formula & case & functional & remark & result \\
\hline
amorphous InGaZnO4 of low density (5.53 g/cm³) & O vacancy (charge +1; the missing O was bonded to 2 In and 1 Ga; nearest metals Ga at 1.8 Å, In at 2.4 Å, In at 3.0 Å, Zn at 3.1 Å and In at 3.4 Å) & DFT (r2SCAN) & not checked against measurements; a learned potential made the glass; it may ionize in a larger cell; this form is never the stable one in HSE06 & RMS field spread σB of the whole In, Ga and H EPR hyperfine pattern about its center of gravity 100.1 mT; overall ESR hyperfine broadening from In, Ga and H nuclei (standard deviation σ, single dominant nucleus excluded) 37.3 mT; fractional spin participation ratio in a supercell of approximately 170 atoms 0.034 \\
amorphous In-Ga-Zn-O (In:Ga:Zn = 2:1:2) & O vacancy (charge +1; the missing O was bonded to 1 In, 1 Ga and 1 Zn; nearest metals Zn at 1.8 Å, In at 1.9 Å, Ga at 2.4 Å, Zn at 3.0 Å and In at 3.3 Å) & HSE06 on r2SCAN geometries & not checked against measurements; a learned potential made the glass; this form is never the stable one in HSE06 & RMS field spread σB of the whole In, Ga and H EPR hyperfine pattern about its center of gravity 103.1 mT; overall ESR hyperfine broadening from In, Ga and H nuclei (standard deviation σ, single dominant nucleus excluded) 11.2 mT; fractional spin participation ratio in a supercell of approximately 160 atoms 0.050 \\
amorphous indium gallium oxide with an atomic In:Ga ratio of 1:1 & O vacancy holding two H (charge +1; as H2; the missing O was bonded to 3 Ga; nearest metals Ga at 1.8 Å, Ga at 2.2 Å, Ga at 2.3 Å, Ga at 3.3 Å and In at 3.4 Å) & HSE06 on r2SCAN geometries & not checked against measurements; a learned potential made the glass; it may ionize in a larger cell; this form is never the stable one in HSE06 & RMS field spread σB of the whole In, Ga and H EPR hyperfine pattern about its center of gravity 146.9 mT; overall ESR hyperfine broadening from In, Ga and H nuclei (standard deviation σ, single dominant nucleus excluded) 57.1 mT; fractional spin participation ratio in a supercell of approximately 180 atoms 0.050 \\